First-principles data

rev-vdW-DF2//r2SCAN+rVV10 gives the reaction In* + 3 F* + 2 H(Me2amd)(g) → In vacancy + InF(Me2amd)2(g) + 2 HF(g) (Me2amd = N,N'-dimethylacetamidinate) at a top In atom (originally bonded to 6 F) on (01-12) facet of InF3 (A = 1.17 nm² per surface cell) (remark: r2SCAN+rVV10 missed its lab check on which materials etch) an overall ΔE per removed atom of 3.56 eV.
rev-vdW-DF2//r2SCAN+rVV10 predicts that the reaction Al* + 3 F* + H(Me2amd)(g) → Al vacancy + AlF2(Me2amd)(g) + HF(g) (Me2amd = N,N'-dimethylacetamidinate) at a top Al atom (originally bonded to 5 F) on α-AlF3(01-12) at its fivefold-coordinated site (A = 1.92 nm² per surface cell) (remark: r2SCAN+rVV10 missed its lab check on which materials etch) has an overall ΔE per removed atom of 4.40 eV.
rev-vdW-DF2//r2SCAN+rVV10 gives the reaction Sc* + 3 F* + 3 CH3OH(g) → Sc vacancy + Sc(OCH3)3(g) + 3 HF(g) at a top Sc atom (originally bonded to 5 F) on fivefold site on the (100) surface of ScF3 (A = 1.62 nm² per surface cell) (remark: r2SCAN+rVV10 missed its lab check on which materials etch; the vacancy's form may be peculiar to r2SCAN+rVV10) an overall ΔE per removed atom of 6.58 eV.
ωB97M-V//r2SCAN+rVV10 predicts that the etch reaction GaF3(s) + 2 NH3(g) → GaF3(NH3)2(g) of bulk solid phase of GaF3 (space group R-3c) (remark: only r2SCAN+rVV10 has a lab check's verdict) has an overall ΔE per removed atom of 0.14 eV.
RPBE//r2SCAN+rVV10 gives the reaction Hf* + 4 F* + HCl(g) → Hf vacancy + HfF3Cl(g) + HF(g) at a top Hf atom (originally bonded to 6 F) on amorphous HfOF2 model (A = 1.39 nm² per surface cell) (remark: r2SCAN+rVV10 missed its lab check on which materials etch; one site of one small amorphous model) an overall ΔE per removed atom of 0.97 eV.
RPBE//r2SCAN+rVV10 gives the reaction Hf* + 4 Cl* + pyridine(g) → Hf vacancy + HfCl4(py)(g) (py = pyridine) at a top Hf atom (originally bonded to 4 O and 3 Cl) on Cl-terminated m-HfO2(-111) (9.2 Cl nm⁻²) (A = 1.31 nm² per surface cell) (remark: not checked against measurements; includes the strain of a crowded layer; may include a rearrangement of the surface) an overall ΔE per removed atom of -2.92 eV.
ωB97M-V//r2SCAN+rVV10 gives the reaction Li* + F* + H2(g) → Li vacancy + LiH(g) + HF(g) at a top Li atom (originally bonded to 5 F) on (100) facet of LiF (A = 1.18 nm² per surface cell) (remark: r2SCAN+rVV10 missed its lab check on which materials etch) an overall ΔE per removed atom of 6.09 eV.
RPBE//r2SCAN+rVV10 predicts that the etch reaction YF3(s) + HI(g) → YF2I(g) + HF(g) of bulk solid phase of YF3 (space group Pnma) (remark: only r2SCAN+rVV10 has a lab check's verdict) has an overall ΔE per removed atom of 2.70 eV.
RPBE//r2SCAN+rVV10 gives the reaction Al* + 3 F* + PEt3(g) → Al vacancy + AlF3(PEt3)(g) at a top Al atom (originally bonded to 3 O and 3 F) on (0001) surface of fluorinated α-Al2O3, 15.3 F atoms/nm² (A = 1.37 nm² per surface cell) (remark: not checked against measurements) an overall ΔE per removed atom of 1.09 eV.
RPBE//r2SCAN+rVV10 predicts that the reaction La* + 3 F* + 3 SiI4(g) → La vacancy + LaI3(g) + 3 SiFI3(g) at a top La atom (originally bonded to 9 F) on LaF3(0001) (1.33 nm² cell) (remark: r2SCAN+rVV10 missed its lab check on which materials etch) has an overall ΔE per removed atom of 2.08 eV.
RPBE//r2SCAN+rVV10 predicts that the reaction Mg* + 2 Cl* + 2 NH3(g) → Mg vacancy + MgCl2(NH3)2(g) at a top Mg atom (originally bonded to 5 Cl) on (10-14) facet of MgCl2 (A = 1.56 nm² per surface cell) (remark: not checked against measurements) has an overall ΔE per removed atom of 0.10 eV.
HSE06-D3(BJ)//r2SCAN+rVV10 predicts that the reaction Hf* + 4 F* + NH3(g) → Hf vacancy + HfF4(NH3)(g) at a top Hf atom (originally bonded to 6 F) on HfF4(100) (1.52 nm² cell) (remark: not checked against measurements) has an overall ΔE per removed atom of 2.17 eV.